compound & space group & case & theory & remark & result \\
\hline
Ta₄N₅ & #87 & B interstitial migration, in the direction of most rapid transport, [001] & RPBE + harmonic transition-state theory on rescaled r2SCAN geometries and vibrations & not checked against measurements; the barrier for three-dimensional diffusion is at rougher settings; one hop wasn't confirmed by a DFT saddle, so a barrier may be higher; a lower path may have been missed; most of the impurity would be trapped at vacancies, so a measured diffusivity would be lower & log10 diffusivity (m²/s, T = 100 °C) -34.4; log10 diffusivity (m²/s, T = 400 °C) -21.7; log10 diffusivity (m²/s, T = 800 °C) -15.9; diffusion Ea (local Arrhenius slope, 400 °C) 2.09 eV; log10 of the diffusion pre-exponential factor D0 (m²/s) at 400 °C -6.1 \\
tantalum(IV) carbide (TaC) & #225 & Br interstitial migration, in its equilibrium configuration Br kicks out a host C atom and occupies its site & RPBE + harmonic transition-state theory on rescaled r2SCAN geometries and vibrations & not checked against measurements; the small cell strains the interstitial, raising its energy; the small cell strains the saddle, raising its energy; a lower path may have been missed; most of the impurity would be trapped at vacancies, so a measured diffusivity would be lower & log10 diffusivity (m²/s, T = 100 °C) -64.9; log10 diffusivity (m²/s, T = 400 °C) -39.3; log10 diffusivity (m²/s, T = 800 °C) -27.5; diffusion Ea (local Arrhenius slope, 400 °C) 4.25 eV; log10 of the diffusion pre-exponential factor D0 (m²/s) at 400 °C -7.5 \\
an extra N atom in amorphous Mo2C & - & mean over cells, no tunneling & PBEsol + harmonic transition-state theory on rescaled r2SCAN geometries and vibrations & not checked against measurements; a saddle's energy may be too low, if the glass itself settled; a most stable site has a host atom moved to another place, and a lower one may have been missed; a cell of the glass isn't fully settled; the settled glass's own saddles weren't calculated, which makes the barrier unsure; mostly host atoms move at a saddle, so the prefactor is poor; for H in metallic glasses such barriers are mostly above the measured ones; a learned potential made the glass; may be off by several orders of magnitude & log₁₀[D(25 °C)/(m²/s)] -49.8; log₁₀[D(100 °C)/(m²/s)] -41.1; log₁₀[D(400 °C)/(m²/s)] -25.7 \\
divanadium nitride (V₂N) & #162 & B interstitial migration, along the fastest diffusion direction, in the (001) plane & RPBE + harmonic transition-state theory on rescaled r2SCAN geometries and vibrations & not checked against measurements; the lowest interstitial has a host atom off its site, which may take a high barrier to reach; in the undisturbed crystal it would dissolve less, bind to vacancies more strongly and perhaps move faster; one saddle of the network is mostly a move of host atoms, with an assumed prefactor & log10 diffusivity (m²/s, T = 100 °C) -37.5; log10 diffusivity (m²/s, T = 400 °C) -23.6; log10 diffusivity (m²/s, T = 800 °C) -17.2; diffusion Ea (local Arrhenius slope, 400 °C) 2.31 eV; log10 of the diffusion pre-exponential factor D0 (m²/s) at 400 °C -6.3 \\